Simulation summary

| Compound | Case | Functional | Remark | Average phonon-defect scattering rate at 2 THz due to force-constant changes only [ns⁻¹] | Average phonon-defect scattering rate at 3 THz due to force-constant changes only [ns⁻¹] | Average phonon-defect scattering rate at 4 THz due to force-constant changes only [ns⁻¹] | Average phonon-defect scattering rate at 6 THz due to force-constant changes only [ns⁻¹] | Average phonon-defect scattering rate at 8 THz due to force-constant changes only [ns⁻¹] | Average phonon-defect scattering rate at 12 THz due to force-constant changes only [ns⁻¹] |
|---|---|---|---|---|---|---|---|---|---|
| 4H-silicon carbide | point defect Ni_Si, 4H polytype, hexagonal (h) Si site, charge -1, 3 unpaired electrons, no free-carrier scattering, 1e20 defects/cm³ | HSE06 (partly with r2SCAN force constants) + T-matrix and Boltzmann transport | the same calculation in r2SCAN missed its lab check on dopants that give free carriers; the defect's scattering is probably a little low; leaves out scattering by the defect's spin or reorientation; from a small supercell, whose images affect the defect strongly | 0.051 | 0.26 | 0.86 | 6.1 | 58 | 61 |